With HSE, we obtain for the oxygen vacancy near the interface between Al2O3 and In-terminated InP(001) (3.5 Å into the amorphous Al2O3 from interface 1, the upper cation-terminated (001) face of InP against Al2O3, at a site bonded to 3 Al) (remark: one site in one model; one charge is only metastable; includes a wider rearrangement of the stack; a lower structure may be missing; this method missed its lab check) a transition level above valence band of InP (+2/+1) of 2.55 eV, a transition level below conduction band of InP (+2/+1) of -1.23 eV, a transition level above valence band of amorphous Al2O3 (+2/+1) of 4.10 eV, a transition level below conduction band of amorphous Al2O3 (+2/+1) of 1.33 eV, a transition level above valence band of InP (+2/0) of 1.66 eV and a transition level below conduction band of InP (+2/0) of -0.34 eV.